Calculations on Ca$_6$TiO$_8$ (calcium titanium oxide) (Fm$\bar{3}$m, #225) with SevenNet-0 (machine-learned potential) yield an arithmetic mean of the Voigt and Reuss shear moduli of 61.57 GPa, a Hill-averaged Young's modulus of 153.7 GPa, an elastic stiffness coefficient c$_{11}$ of 180.1 GPa, an elastic stiffness coefficient c$_{12}$ of 62.75 GPa, an elastic stiffness coefficient c$_{44}$ of 63.58 GPa and a Hill-averaged Poisson ratio of 0.248.
With PET-MAD-S 1.6 (machine-learned potential), we obtain for LaYPt$_4$Ge$_4$ (lanthanum yttrium platinum germanide) (P4mm, #99) an arithmetic mean of the Voigt and Reuss shear moduli of 26.71 GPa, a Hill-averaged Young's modulus of 74.64 GPa, an elastic stiffness coefficient c$_{11}$ of 159.3 GPa, an elastic stiffness coefficient c$_{12}$ of 79.31 GPa, an elastic stiffness coefficient c$_{13}$ of 115.2 GPa and an elastic stiffness coefficient c$_{33}$ of 171.7 GPa.
Calculations on Co$_8$GeSi$_7$ (Cm, #8) with MACE-MPA-0 (machine-learned potential) yield an arithmetic mean of the Voigt and Reuss shear moduli of 82.93 GPa, a Hill-averaged Young's modulus of 215.2 GPa, a Hill-averaged Poisson ratio of 0.297, a polycrystalline P-wave velocity of 6.654 km/s, a S-wave velocity of the polycrystalline material of 3.573 km/s and a Θ$_D$ (elastic) of 521.2 K.
With PET-MAD-S 1.6 (machine-learned potential), we obtain for W2MoGeSi5 (I4mm) an arithmetic mean of the Voigt and Reuss shear moduli of 168.2 GPa, a Hill-averaged Young's modulus of 390.9 GPa, an elastic stiffness coefficient c$_{11}$ of 354.1 GPa, an elastic stiffness coefficient c$_{12}$ of 110.8 GPa, an elastic stiffness coefficient c$_{13}$ of 89.33 GPa and an elastic stiffness coefficient c$_{33}$ of 454.4 GPa.
With DFT (LDA), we obtain for cubic SrSnO3 (Pm-3m) an arithmetic mean of the Voigt and Reuss shear moduli of 99.30 GPa, a Hill-averaged Young's modulus of 250.3 GPa, an elastic stiffness coefficient c$_{11}$ of 338.9 GPa, an elastic stiffness coefficient c$_{12}$ of 91.55 GPa and an elastic stiffness coefficient c$_{44}$ of 85.71 GPa.
Calculations on BaAgBi intermetallic (P6$_3$/mmc, #194) with WC yield an arithmetic mean of the Voigt and Reuss shear moduli of 26.13 GPa, a Hill-averaged Young's modulus of 64.86 GPa, an elastic stiffness coefficient c$_{11}$ of 100.9 GPa, an elastic stiffness coefficient c$_{12}$ of 39.09 GPa, an elastic stiffness coefficient c$_{13}$ of 21.56 GPa and an elastic stiffness coefficient c$_{33}$ of 45.92 GPa.
With MACE-MPA-0 (machine-learned potential), we obtain for In$_2$ZnSiO$_6$ (P$\bar{6}$m2, #187) an arithmetic mean of the Voigt and Reuss shear moduli of 31.19 GPa, a Hill-averaged Young's modulus of 83.42 GPa, an elastic stiffness coefficient c$_{11}$ of 194.9 GPa, an elastic stiffness coefficient c$_{12}$ of 150.6 GPa, an elastic stiffness coefficient c$_{13}$ of 60.01 GPa and an elastic stiffness coefficient c$_{33}$ of 60.58 GPa.
With PET-MAD-S 1.6 (machine-learned potential), we obtain for ilmenite-type zinc metasilicate an arithmetic mean of the Voigt and Reuss shear moduli of 80.45 GPa, a Hill-averaged Young's modulus of 214.3 GPa, an elastic stiffness coefficient c$_{11}$ of 448.2 GPa, an elastic stiffness coefficient c$_{12}$ of 162.6 GPa, an elastic stiffness coefficient c$_{13}$ of 96.61 GPa and an elastic stiffness coefficient c$_{33}$ of 337.4 GPa.
Calculations on Lu$_2$NbVO$_8$ (lutetium niobium vanadium oxide) (I$\bar{4}$, #82) with SevenNet-0 (machine-learned potential) yield an arithmetic mean of the Voigt and Reuss shear moduli of 35.42 GPa, a Hill-averaged Young's modulus of 98.21 GPa, an elastic stiffness coefficient c$_{11}$ of 241.4 GPa, an elastic stiffness coefficient c$_{12}$ of 134.4 GPa, an elastic stiffness coefficient c$_{13}$ of 88.78 GPa and an elastic stiffness coefficient c$_{33}$ of 206.2 GPa.
Calculations on Heusler Zn$_2$AgAu with MACE-MPA-0 (machine-learned potential) yield an arithmetic mean of the Voigt and Reuss shear moduli of 18.63 GPa, a Hill-averaged Young's modulus of 52.69 GPa, an elastic stiffness coefficient c$_{11}$ of 107.5 GPa, an elastic stiffness coefficient c$_{12}$ of 100.1 GPa, an elastic stiffness coefficient c$_{44}$ of 45.76 GPa and a Hill-averaged Poisson ratio of 0.414.
Calculations on In3AlSb4 (Pmm2) with PET-OMAD-S+D3(BJ) (machine-learned potential) yield an arithmetic mean of the Voigt and Reuss shear moduli of 21.59 GPa, a Hill-averaged Young's modulus of 56.51 GPa, a Hill-averaged Poisson ratio of 0.308, an empirical Vickers hardness estimate of 3.261 GPa, a polycrystalline P-wave velocity of 3.738 km/s and a S-wave velocity of the polycrystalline material of 1.967 km/s.
With DFT-PBEsol, we obtain for Hg$_3$SSe$_2$ (I$\bar{4}$m2, #119) an arithmetic mean of the Voigt and Reuss shear moduli of 14.58 GPa, a Hill-averaged Young's modulus of 40.13 GPa, an elastic stiffness coefficient c$_{11}$ of 80.04 GPa, an elastic stiffness coefficient c$_{12}$ of 33.87 GPa, an elastic stiffness coefficient c$_{13}$ of 48.79 GPa and an elastic stiffness coefficient c$_{33}$ of 63.82 GPa.
With SevenNet-l3i5 (machine-learned potential), we obtain for beta-Sn3N4 (P63/m) an arithmetic mean of the Voigt and Reuss shear moduli of 35.98 GPa, a Hill-averaged Young's modulus of 96.88 GPa, an elastic stiffness coefficient c$_{11}$ of 145.8 GPa, an elastic stiffness coefficient c$_{12}$ of 88.84 GPa, an elastic stiffness coefficient c$_{13}$ of 64.49 GPa and an elastic stiffness coefficient c$_{33}$ of 224.8 GPa. Measurements on Sn3N4 (γ, spinel, Fd-3m) find a shear modulus of 64 GPa (nanoindentation).
With SevenNet-l3i5 (machine-learned potential), we obtain for GeSi$_7$C$_8$ (P3m1, #156) an arithmetic mean of the Voigt and Reuss shear moduli of 125.0 GPa, a Hill-averaged Young's modulus of 312.8 GPa, an elastic stiffness coefficient c$_{11}$ of 393.6 GPa, an elastic stiffness coefficient c$_{12}$ of 150.1 GPa, an elastic stiffness coefficient c$_{13}$ of 87.27 GPa and an elastic stiffness coefficient c$_{33}$ of 447.2 GPa.
Calculations on Pd$_3$Cu intermetallic (I4/mmm, #139) with EAM (force field) yield an arithmetic mean of the Voigt and Reuss shear moduli of 49.38 GPa, a Hill-averaged Young's modulus of 135.7 GPa, an elastic stiffness coefficient c$_{11}$ of 213.2 GPa, an elastic stiffness coefficient c$_{12}$ of 161.2 GPa, an elastic stiffness coefficient c$_{13}$ of 161.4 GPa and an elastic stiffness coefficient c$_{33}$ of 216.3 GPa.
Calculations on PtCdAl$_2$ intermetallic (P$\bar{3}$m1, #164) with PET-OMAD-S (machine-learned potential) yield an arithmetic mean of the Voigt and Reuss shear moduli of 21.78 GPa, a Hill-averaged Young's modulus of 58.08 GPa, an elastic stiffness coefficient c$_{11}$ of 97.76 GPa, an elastic stiffness coefficient c$_{12}$ of 3.64 GPa, an elastic stiffness coefficient c$_{13}$ of 44.53 GPa and an elastic stiffness coefficient c$_{33}$ of 209.1 GPa.
With SevenNet-0 (machine-learned potential), we obtain for CaPbTi$_2$O$_6$ (calcium lead titanium oxide) (Pmm2, #25) (remark: doubtful: it relaxed to a cell whose proportions differ from the given one's by over 8%) an arithmetic mean of the Voigt and Reuss shear moduli of 36.63 GPa and a Hill-averaged Young's modulus of 92.73 GPa.
With PET-OMat-S+D3(BJ) (machine-learned potential), we obtain for Mg3HgSe4 (Pm) an arithmetic mean of the Voigt and Reuss shear moduli of 14.19 GPa and a Hill-averaged Young's modulus of 38.82 GPa.
Calculations on ScYSi$_2$O$_7$ (C2, #5) with DFT-PBEsol yield an arithmetic mean of the Voigt and Reuss shear moduli of 63.61 GPa, a Hill-averaged Young's modulus of 167.1 GPa, a Hill-averaged Poisson ratio of 0.314, a polycrystalline P-wave velocity of 7.885 km/s, a S-wave velocity of the polycrystalline material of 4.107 km/s and a Θ$_D$ (elastic) of 596.1 K.
Calculations on LiCdF3 (Pm-3m) with DFT-PBEsol yield an arithmetic mean of the Voigt and Reuss shear moduli of 16.58 GPa, a Hill-averaged Young's modulus of 45.81 GPa, an elastic stiffness coefficient c$_{11}$ of 129.0 GPa, an elastic stiffness coefficient c$_{12}$ of 32.03 GPa and an elastic stiffness coefficient c$_{44}$ of 6.46 GPa.
With MACE-MPA-0 (machine-learned potential), we obtain for Fe$_3$PtCo$_4$ intermetallic (P4/mmm, #123) an arithmetic mean of the Voigt and Reuss shear moduli of 78.02 GPa, a Hill-averaged Young's modulus of 207.4 GPa, an elastic stiffness coefficient c$_{11}$ of 245.9 GPa, an elastic stiffness coefficient c$_{12}$ of 194.7 GPa, an elastic stiffness coefficient c$_{13}$ of 170.7 GPa and an elastic stiffness coefficient c$_{33}$ of 255.8 GPa.
With MACE-MPA-0 (machine-learned potential), we obtain for RuPdNiSi6 (P3m1) an arithmetic mean of the Voigt and Reuss shear moduli of 19.13 GPa, a Hill-averaged Young's modulus of 55.04 GPa, an elastic stiffness coefficient c$_{11}$ of 162.6 GPa, an elastic stiffness coefficient c$_{12}$ of 131.6 GPa, an elastic stiffness coefficient c$_{13}$ of 148.3 GPa and an elastic stiffness coefficient c$_{33}$ of 197.6 GPa.
With PET-OMat-S (machine-learned potential), we obtain for GaIn$_4$N$_5$ (gallium indium nitride) (R3m, #160) an arithmetic mean of the Voigt and Reuss shear moduli of 60.37 GPa, a Hill-averaged Young's modulus of 155.9 GPa, an elastic stiffness coefficient c$_{11}$ of 217.9 GPa, an elastic stiffness coefficient c$_{12}$ of 82.35 GPa, an elastic stiffness coefficient c$_{13}$ of 66.58 GPa and an elastic stiffness coefficient c$_{33}$ of 254.0 GPa.
Calculations on CsKBr$_2$ (cesium potassium bromide) (R$\bar{3}$m, #166) (at a pressure of 2 GPa) with DFT-PBE yield an arithmetic mean of the Voigt and Reuss shear moduli of 7.52 GPa, a Hill-averaged Young's modulus of 20.12 GPa, an elastic stiffness coefficient c$_{11}$ of 29.97 GPa, an elastic stiffness coefficient c$_{12}$ of 12.55 GPa and an elastic stiffness coefficient c$_{13}$ of 18.70 GPa.